Calculated properties

r2SCAN run on SnSiGe2 (P-4m2) (remark: doubtful: it includes the strain energy of another functional's geometry) finished: ΔE_mix vs. F-43m SiGe and F-43m SnGe = 47.06 meV/atom
WC run on Sn3SiGe4 (P-43m) (remark: doubtful: it includes the strain energy of another functional's geometry) finished: ΔE_mix vs. F-43m SiGe and F-43m SnGe = 32.91 meV/atom